Computed values

When Mg$_{2}$SeTe(110) in P4/mmm (14.3 Å film) is calculated with SevenNet-0 (machine-learned potential), the surface energy is 0.14 J/m².
When the (10-10) surface of YIrBi in P-62m (19.7 Å film) is calculated with MS0 (remark: doubtful: it includes the strain energy of another functional's geometry), the surface energy is 1.16 J/m².
We ran DFT-PBEsol on SnCdAsSb(11-20) in R3m (6.7 Å film) and found that its surface energy is 0.50 J/m².
When CrB-type manganese monoboride(100) (5.8 Å film) is calculated with PET-OMat-S (machine-learned potential), the surface energy is 3.27 J/m².
We ran DFT-HSE06 on Ni$_{2}$PtCo$_{3}$(11-20) in P3m1 (6.4 Å film) (remark: doubtful: it includes the strain energy of another functional's geometry) and found that its surface energy is 1.63 J/m².
When the (100) surface of ZrTiSi in P4/nmm (5.6 Å film) is calculated with DFT-PBEsol, the surface energy is 2.40 J/m².
We ran HISS on the (110) surface of Y2CuO4 in Cmce (4.9 Å film) (remark: doubtful: it includes the strain energy of another functional's geometry) and found that its surface energy is 1.81 J/m².
When Cd$_{5}$SSe$_{4}$(100) in I-4m2 (8.5 Å film) is calculated with Stillinger-Weber (force field), the surface energy is 0.80 J/m².
We ran DFT-r2SCAN on InCuRhZr(110) in F-43m (6.8 Å film) and found that its surface energy is 1.53 J/m².
When AlCu$_{3}$Ag$_{4}$(11-20) in R3m (7.0 Å film) is calculated with DFT-r2SCAN, the surface energy is 1.11 J/m².
We ran DFT-r2SCAN on CsAsH(010) in C2/m (11.3 Å film) and found that its surface energy is 0.37 J/m².
We ran DFT-PBEsol on the (100) surface of HfNb4N5 in I4/m (14.1 Å film) and found that its surface energy is 1.95 J/m².
When CrAsTe(100) in Pca2$_{1}$ (9.4 Å film) is calculated with DFT-PBEsol, the surface energy is 0.82 J/m².
We ran optB88-vdW on In$_{2}$Ir(110) in Fm-3m (4.5 Å film) (remark: doubtful: it includes the strain energy of another functional's geometry) and found that its surface energy is 1.07 J/m².
We ran HISS on Ag$_{4}$Zr(001) in Immm (7.3 Å film) (remark: doubtful: it includes the strain energy of another functional's geometry) and found that its surface energy is 0.81 J/m².
We ran optPBE-vdW on ZnIr$_{6}$Ti$_{5}$(001) in Immm (18.5 Å film) (remark: doubtful: it includes the strain energy of another functional's geometry) and found that its surface energy is 2.41 J/m².
When FeMnYSi$_{2}$(100) in I-4m2 (5.8 Å film) is calculated with mBEEF (remark: doubtful: it includes the strain energy of another functional's geometry), the surface energy is 1.97 J/m².
When VZr$_{2}$Te$_{4}$(110) in C2/m (11.2 Å film) is calculated with BEEF-vdW (remark: doubtful: it includes the strain energy of another functional's geometry), the surface energy is 0.66 J/m².
When Pd$_{3}$Ge$_{4}$(11-20) in R-3m (7.9 Å film) is calculated with MACE-MPA-0 (machine-learned potential), the surface energy is 0.78 J/m².
We ran PET-OMat-S (machine-learned potential) on the (110) surface of MnPd4Al5 in P4/mmm (8.5 Å film) and found that its surface energy is 1.21 J/m².
We ran DFT-HSE06 on the (10-10) surface of Zr2Ge in P-62m (6.4 Å film) (remark: doubtful: it includes the strain energy of another functional's geometry) and found that its surface energy is 2.13 J/m².
We ran DFT-r2SCAN on SnY$_{5}$S$_{4}$(001) in I4/m (11.2 Å film) and found that its surface energy is 0.56 J/m².
We ran PET-OMat-S (machine-learned potential) on AlNaSe$_{2}$(110) in I-42d (4.7 Å film) and found that its surface energy is 0.18 J/m².
We ran HISS on MnCr$_{2}$(0001) in P-3m1 (12.2 Å film) (remark: doubtful: it includes the strain energy of another functional's geometry) and found that its surface energy is 3.67 J/m².